Calculated properties

romarchite (tin monoxide), defect pair of a hydrogen interstitial and a sodium atom occupying a tin lattice site, charge 0, atom: Sn with 3 O at 2.11 to 2.20 Å, 3.7 Å from the defect / DFT (r2SCAN) / Sn Bader charge q (ground state): 1.27 e / shift in the QTAIM atomic charge of Sn from its value in the defect-free crystal: -0.05 e
iron [Im-3m, no. 229], brittle cleavage along a (100) sheet of Sn solutes occupying Fe lattice sites, 1 Sn per 4 primitive in-plane unit cells (planar density 3.22 × 10¹⁴ cm⁻²), electrically neutral cell, cleaved between layers initially 1.39 Å apart, Sn on the relaxed fracture surface / DFT (PBEsol) / q_Bader(Sn): 0.04 e / shortest tin-iron distance: 2.71 angstrom / height of tin relative to the outermost substrate atom: 0.51 angstrom / Sn site moment, m(Sn): 0.09 μ_B
IrAl [Pm-3m, no. 221], vacancy-assisted tin migration, occupying the Al lattice site, associated with a missing Al atom / DFT (r2SCAN) / Bader charge of Sn in the lowest-energy configuration: 1.06 e / magnetic moment of Sn in the lowest-energy state: 0 μ_B / relaxation volume Ω_rel of the lowest-energy state: 1.2 Å³ / minimum Sn-Ir distance in the ground state: 2.61 angstrom / minimum Sn-Al distance in the ground state: 3.03 angstrom